{"compound": "iron cobalt indium antimonide Fe2Co4InSb", "space_group": "No. 166", "system": "aluminum dopant on an indium site (Al_In), 1 in 4", "method": "PBE", "remark": "doubtful", "DOS within ~0.4 eV of E_F [states/eV per atom]": 0.692, "spin polarization ratio near the Fermi energy [%]": -46.90}
{"compound": "NbMoS3Se", "space_group": "No. 156", "method": "GFN1-xTB (tight binding)", "remark": "doubtful: it relaxed to a cell whose proportions differ from the given one's by over 8%", "DOS within ~0.4 eV of E_F [states/eV per atom]": 0.489}